MgGaAlTe<sub>4</sub> (I-4) (at 300 kelvin) was studied in r2SCAN+rVV10, where its lattice thermal conductivity within one 100 nm grain (a) equals 2.2 W/(m K), its lattice thermal conductivity within one 100 nm grain (b) equals 2.2 W/(m K) and its lattice thermal conductivity within one 100 nm grain (c) equals 3.0 W/(m K).